At the ωB97M-V/SMD//B3LYP-D4 with no outer waters level, [WO2(C2H4O2)(OH)(H2O)]- (solvent: water) (distorted octahedral, singlet, ligand bound by 2 alcohol O; ligand, in any protonation state: ethylene glycol) shows a HOMO level of -9.520 eV, a LUMO energy (may be a diffuse state) of 0.933 eV, a solvation energy from a continuum solvent model of -318.6 kJ/mol and a dipole moment in the center-of-mass frame of 9.71 D. According to HSE06 on r2SCAN geometries, an O atom (bonded to 1 In, 1 Ga and 2 Zn at 1.90 to 2.11 Å) in a-In–Ga–Zn–O with cation ratio In:Ga:Zn = 2:3:1 (defect-free, melt-quenched sample 4) (remark: such values missed their lab check; a learned potential made the glass) has a ¹⁷O quadrupole coupling constant (C_Q) of -2.19 MHz. At the HSE06 on r2SCAN geometries level, an O atom (bonded to 2 In and 1 Ga; to 3 In and 1 Ga without the defect; 3.10 Å from the defect) at interstitial H (charge -1; as H on metal; nearest metals In at 1.8 Å, In at 2.8 Å, Zn at 2.9 Å, Ga at 3.2 Å and In at 3.2 Å) in a-In–Ga–Zn–O with cation ratio In:Ga:Zn = 10:1:1 (remark: such values missed their lab check; a learned potential made the glass; usually not the lowest form at this charge; includes a lasting rearrangement of the glass) shows a ¹⁷O quadrupole coupling constant (C_Q) of 4.04 MHz. At the B2GP-PLYP-D3(BJ)//ωB97X-D3(BJ) level, dissociative ionization of gaseous Sc(CMe3)Cl2 by electron impact, giving neutral ScCl2, the tert-butyl cation and 2 outgoing electrons (remark: not checked against measurements) shows a thermochemical threshold Eth(0 K) of 9.51 eV. According to binary-encounter-Bethe (BEB) theory on G0W0 levels//ωB97X-D3(BJ), gaseous InF(OH)2 (name: fluorodihydroxoindium) (remark: not checked against measurements) has an electron energy at the ionization cross section maximum of 102 eV. According to rev-vdW-DF2//r2SCAN+rVV10, the reaction GaCl2* + H* → GaCl* + HCl(g) (elimination from an adsorbed fragment; the group's Cl leaves with the other site's H) at two bonded surface atoms (Al-H and N-GaCl2) on (10-10) surface of AlN, otherwise clean (1.23 nm² surface cell) (remark: not checked against measurements; the surface rearranged as it relaxed) has a reaction energy to the separated products of 0.89 eV. At the HSE06 level, Ir on the In site (Ir_In) in bixbyite In2O3 in Ia-3, cubic (charge +3, spin 3/2, on the In site with 6 O at a mean 2.18 Å, about S6 symmetry, nucleus: In with 6 O at 2.09 to 2.38 Å, 3.4 Å from the atom with the most spin, mean of 6 alike) (remark: the isotropic part lacks core polarization) shows an isotropic hyperfine coupling constant a_iso for ¹¹⁵In of -2.89 MHz and a ¹¹⁵In dipolar hyperfine coupling T (A∥ = A_iso + 2T) of 2.82 MHz. According to DD-r2SCAN, Sc on the Hf site paired with an interstitial Li atom (Sc_Hf–Li_i) in m-HfO2 (lowest-energy structure taken separately for each charge) (remark: not checked against measurements) has a V_rel (q = 0) of 2.4 Å3, a rate of change of formation energy with (001) in-plane biaxial tensile strain at charge 0 of -33 meV/% and a formation energy change per unit tensile strain under [100] uniaxial stress, defect charge 0 of -41 meV/%. At the harmonic transition-state theory on optB88-vdW//rev-vdW-DF2 level, AlH(CH3)2(a) → AlH(CH3)(a) + CH3(a) on Al-terminated Al3Ta(110) with 3.6 adsorbed N(CH3)2 per nm² (1.4 nm² surface supercell) (remark: the same calculation in rev-vdW-DF2 missed its lab check on clean surfaces' barriers; an adsorbed state may be short-lived; the layer rearranges into a higher form than its reference, and a lower one may exist; only an estimate, as no saddle converged) shows a common logarithm of the rate constant of the back reaction in s⁻¹ per site, at 300 °C and unit coverages of 5.5. According to RPBE//rev-vdW-DF2, the reaction Ti(N(CH3)2)Cl2* → Ti(N(CH3)2)Cl* + Cl* on Si/Ti-terminated C54-TiSi2(131) (axes a < b < c) (remark: this method puts whole depositions too far uphill) has a reaction energy relative to isolated adsorbed species, without coadsorbate interactions of -0.09 eV. According to ωB97M-V/SMD//B3LYP-D4, the first transition state in the aqueous cleavage of the Si-N bond of SiCl(OH)2-NHSiH3 (a cluster model of nitride with leftover Cl) by HO2⁻ (keeping its O-O bond) (3 further explicit waters, etchant at 1 mol/L, associative path; at this point: Si-O forms) has a Wiberg bond index of the Si–N bond to the leaving group of 0.77, an intrinsic atomic orbital partial charge on the central silicon atom of 1.71 e, a leaving-nitrogen IAO charge of -1.20 e and a Wiberg bond index of the forming Si–O bond of 0.13. According to PBE0-D3(BJ)//ωB97X-D3(BJ), the gas-phase abstraction Mo((CH3)3CN)2Cl2 + H → Mo(CH3C(CH2)(CH3)N)((CH3)3CN)Cl2 + H2 (remark: the same calculation in ωB97M-V missed its lab check on transition metals' reaction enthalpies; a species has a lower, rearranged form) has a H(products) − H(reactants) at 298 K of -1.1 kJ/mol. According to RPBE//rev-vdW-DF2, cleavage of adsorbed HI into coadsorbed H and I on an Ir(111) surface with a preexisting I coverage of 5.8 nm⁻² (1.03 nm² surface supercell) has a forward activation barrier from the adsorbed reactant of 0.23 eV and an Ea of the reverse step, with the products adsorbed apart as the reference of 0.88 eV. At the PBEsol on HSE06 geometries level, N on the O site paired with Ta on the Hf site (N_O–Ta_Hf) in HfO4Zr in Pc, monoclinic (polar orthorhombic phase, Hf and Zr in alternate (001) planes, charge +1, spin 1/2, on the O site with 2 Hf and 1 Zr at a mean 2.11 Å, about C1 symmetry, nucleus: Zr with 6 O at 2.03 to 2.26 Å and 1 N at 2.28 Å, 2.28 Å from the atom with the most spin) (remark: not checked against measurements; this charge is never the stable one) shows a quadrupole interaction constant eQV_zz/h for zirconium-91 of -23.2 MHz. According to r²SCAN, an O atom (bonded to 2 In and 1 Ga; 2.58 Å from the defect) at an O vacancy with one H 2.2 Å away (charge -1; as H on metal; the missing O was bonded to 1 In, 1 Ga and 2 Zn; the metals nearest to the vacant site are Zn at 1.4 Å, Ga at 1.5 Å, Zn at 2.0 Å, In at 2.4 Å and Zn at 3.4 Å) in a-In–Ga–Zn–O with cation ratio In:Ga:Zn = 4:2:3 (remark: not checked against measurements; a learned potential made the glass; it may ionize in a larger cell; metals trap two of the electrons, and in HSE06 such forms are almost never as stable as charge +1; without the cell's charged background, about 0.2 eV higher per unit of positive charge; with the core hole its sign may differ) has an initial-state contribution to the O 1s binding energy shift from the average over O atoms in the defect-free film of -0.16 eV and an O 1s binding energy shift in the initial-state approximation, relative to the same atom without the defect of 0.04 eV. According to GGA-PBEsol, Hf0.5Zr0.5O2 (polar orthorhombic Pca2₁) doped with Mg on 6.25% of the cation sublattice and charge-balanced by vacancies on 3.12% of O sites (epitaxial constraint: polar phase (001), biaxial strain -2%, orientation of lowest energy for this phase, 1 SQS, Hf15Zr15Mg2O62) (remark: not checked against measurements) has a shortest pseudocubic lattice parameter of 4.939 Å, a pseudocubic lattice parameter bpc, with apc ≤ bpc ≤ cpc of 5.110 Å and a longest pseudocubic lattice parameter of 5.247 Å. According to HSE06 ΔSCF on r2SCAN+rVV10 geometries, a C atom (in C12H31MoN4; bonded to 3 H and N; C-N 1.46 Å; one of 2 alike) of reacted Mo(NtBu)2(NMe2)2 (turned into C12H31MoN4 (with H from the slab, on O)) on Si(100)-(2×1):H,OH with one of each on every dimer and all OH along the same edge of the row (surface coverage 0.42 nm⁻²) (remark: its lab check passed, but had no case like this; the surface is metastable, as it has a lower form; other products may be lower) has a C 1s binding energy (referenced to the vacuum level of the adsorbate-free surface, calibrated to one measured line) of 289.55 eV. According to r2SCAN+rVV10, a 4-atom Sn cluster on monolayer 1T-SnS2 (lowest form found, unreacted with the surface) (remark: this method missed its lab check) has an energy gain per atom on clustering of isolated adatoms (positive if clustering is favorable) of 0.44 eV, a single-atom removal energy, referenced to an isolated adatom on the surface of 0.94 eV, an Eb/n relative to isolated gas-phase atoms (positive = bound) of 2.76 eV and an energy cost of dividing into two surface-bound clusters with 2 and 2 atoms of 1.47 eV. According to RPBE//r2SCAN+rVV10, a neutral Sn atom on Al's site in bare AlN(11-20) (1.07 nm² surface cell) (remark: r2SCAN+rVV10 missed its lab check; the reference has a trapped carrier, so it depends on that one's depth) has a surface segregation energy from the fifth layer, negative if favourable of -3.12 eV, a segregation energy from the fifth atomic layer to the second atomic layer (negative if favourable) of -0.71 eV, an E(layer 3) − E(layer 5), negative if segregation is favourable of -0.54 eV and a segregation energy from the fifth atomic layer to the fourth atomic layer (negative if favourable) of -0.13 eV. At the PBEsol + non-self-consistent spin-orbit coupling on rescaled r2SCAN geometries level, a freestanding (101) thin film (t = 1.13 nm) of NW2 in I4_1/amd, tetragonal (18 atomic planes, top and bottom surfaces W-terminated, each truncated 0.94 Å outside the adjacent N/W plane, at 300 K with current in the [010] direction) (remark: not checked against measurements; functionals differ widely on its moments) shows a ballistic conductance divided by width (Gb/W) of 5.92 G₀/nm, an area-specific ballistic conductance G_bal/A of 0.408 ×10¹⁵ S/m², a bulk-normalized ballistic conductance per area of 0.458 and a bulk-normalized conductivity (CRTA, same τ as bulk) of 0.214. At the LAK ΔSCF on r2SCAN geometries level, a Zn atom (neighbours O at 1.93, 1.96 and 1.99 Å; H at 1.63 Å; nearest metal In at 3.12 Å; 1.63 Å from the defect) at an O vacancy holding two H (charge +2; as one H on metal and a hydroxyl; the missing O was bonded to 1 In, 1 Ga and 1 Zn; nearest metals Zn at 1.9 Å, Ga at 1.9 Å, In at 2.3 Å, Ga at 3.3 Å and In at 3.7 Å) in amorphous In-Ga-Zn oxide (In:Ga:Zn = 3:2:1) (remark: not checked against measurements; a learned potential made the glass; without the cell's charged background, about 0.2 eV higher per unit of positive charge) shows a core-electron binding energy shift ΔCEBE of Zn 2p from the Zn mean in the defect-free film of 0.57 eV. At the RPBE on rescaled r2SCAN geometries level, an interstitial C atom (C_i) in RuTi in Pm-3m, cubic (C in its ground-state site, adjacent to 2 Ru and 4 Ti, diamond as the carbon reference state) (remark: not checked against measurements) shows a solution energy E_sol excluding zero-point energy of 1.27 eV. According to r2SCAN on HSE06 geometries, Mn on the Ga site (Mn_Ga) in GaInO4Zn in P2/m, monoclinic (Ga and Zn ordered in rows, charge -1, spin 5/2, about Cs symmetry, nucleus: Mn with 5 O at 2.06 to 2.27 Å, part of the defect and with the most spin) has a site spin magnetisation (Voronoi-cell integration) of 4.572 electrons. At the r2SCAN with HSE06 band edges level, Pt on the Ga site (Pt_Ga) in Al7GaN8 in Cm, monoclinic (chemically ordered alloy) shows a lowest stable charge state of -3 e.